| Crystal | Space group | System | Functional | Remark | Result |
|---|---|---|---|---|---|
| Y₃Pt₂Au₃ | P6̄2m | - | SevenNet-0 (machine-learned potential) | - | polycrystalline shear modulus in the Voigt-Reuss-Hill approximation 21.22 GPa; polycrystalline Young's modulus (Hill) 59.09 GPa; elastic constant C11 113.3 GPa; elastic constant C12 83.19 GPa; elastic constant C13 76.32 GPa; elastic constant C33 124.1 GPa |
| Hg₂Zn₅S₅Se₂ | R3m | +0.8% biaxial strain in the (0001) plane | MACE-MPA-0 (machine-learned potential) | - | E_strained − E_unstrained 1.017 meV per atom; mean in-plane normal stress in the tension-positive convention 0.874 GPa |
| Cs₂USe₄ | I4/mmm | - | r²SCAN | - | theoretical lowest direct bandgap 0.410 eV |
| Lu2ScAlO6 | C2/m | -1.5% uniaxial strain along [010] | r²SCAN | without LO-TO splitting | maximum zone-center phonon frequency (no LO-TO splitting) 753 cm^-1 |
| Fe₃Ir₂PdNi₆ | Pmm2 | -1.2% biaxial strain in the (001) plane | PBEsol | - | magnetic moment 1.07 Bohr magnetons per atom |
| PuPt3 | P4/mmm | - | HSE06 | not the ground state | magnetic moment 0.00 Bohr magnetons per atom |
| MnCrB8 | P2/m | - | PET-OMat-S (machine-learned potential) | without LO-TO splitting | maximum zone-center phonon frequency (no LO-TO splitting) 929 cm^-1 |
| Cr₃C₂ (chrome carbide) | Cmcm | - | HSE06 | - | electronic DOS in a window of about ±0.2 eV centered on the Fermi energy 0.384 states/eV per atom |
| Co₂Pt₂Ni₃Al₇ | P4/mmm | +2% biaxial strain in the (001) plane | SevenNet-0 (machine-learned potential) | - | E_strained − E_unstrained 2.502 meV per atom; mean in-plane normal stress in the tension-positive convention 1.565 GPa |
| Li4HF3 | Pm-3m | +1.5% uniaxial strain along [111] | HSE06 | - | atomic volume 8.2 Å³/atom |
| SrAg₂GeS₄ | Pmn2₁ | - | PET-OMat-S+D3(BJ) (machine-learned potential) | doubtful: it relaxed to a cell whose proportions differ from the given one's by over 8%; without LO-TO splitting | maximum zone-center phonon frequency (no LO-TO splitting) 402 cm^-1 |
| MgNi2O3 | C2/m | - | PBEsol | doubtful: the cell isn't fully relaxed | theoretical bandgap 0.80 eV |